Simulation summary

Cu(100) was studied in r2SCAN+rVV10, where its d-band centre of top-layer Cu with respect to EF equals -2.51 eV. Cu-doped Ta(110) with 0.25 ML Cu substituted in the surface layer was studied in r2SCAN+rVV10 (remark: the added element's arrangement is assumed), where its d-band centre of top-layer Cu with respect to EF equals -2.94 eV and its d-band centre of top-layer Ta with respect to EF equals 1.08 eV.